DFT results

When the (111) face of aluminum with one manganese atom incorporated substitutionally in its first atomic layer is calculated with rev-vdW-DF2, the height of the manganese atom over the uppermost atoms of the pristine surface is -0.27 Å, the shift of Mn from its lattice site is 0.27 Å, the Mn–Al NN distance is 2.64 Å, the Bader charge on Mn is -0.43 e, the change in the slab's magnetic moment is 2.8 μB and the maximum host-atom displacement is 0.08 Å.
When Ta(110) with one Ta atom 2.2 Å below the surface replaced by Mn is calculated with rev-vdW-DF2 (remark: a lower magnetic state may have been missed), the height of the manganese atom over the uppermost atoms of the pristine surface is -2.26 Å, the shift of Mn from its lattice site is 0.02 Å, the Mn–Ta NN distance is 2.57 Å, the Bader charge on Mn is -0.51 e and the maximum host-atom displacement is 0.23 Å.
We ran rev-vdW-DF2 on W(110) with one W atom 2.2 Å below the surface replaced by Mn and found that its height of the manganese atom over the uppermost atoms of the pristine surface is -2.22 Å, its shift of Mn from its lattice site is 0.05 Å, its Mn–W NN distance is 2.69 Å, its Bader charge on Mn is 0.17 e, its change in the slab's magnetic moment is 2.1 μB and its maximum host-atom displacement is 0.06 Å.
We ran rev-vdW-DF2 on Ir(111) with one Ir atom 4.4 Å below the surface replaced by Mn and found that its height of the manganese atom over the uppermost atoms of the pristine surface is -4.41 Å, its shift of Mn from its lattice site is 0.01 Å, its Mn–Ir NN distance is 2.70 Å, its Bader charge on Mn is 0.79 e, its change in the slab's magnetic moment is 1.6 μB and its maximum host-atom displacement is 0.03 Å.